Calculated properties

The (11-20) surface of wurtzite CdTe (P63mc) (4.7 Å film) was studied in PBE, where its mean distance to the closest neighbouring atom equals 2.785 Å, its film thickness (nucleus to nucleus) equals 2.813 Å and its shortest nearest-neighbor distance equals 2.785 Å.
Within PBE, the (010) Pt2AgCu4Al3 surface (Cm) (8.4 Å slab) is found to have a mean distance to the closest neighbouring atom of 2.511 Å, a film thickness (nucleus to nucleus) of 6.838 Å and a shortest nearest-neighbor distance of 2.436 Å.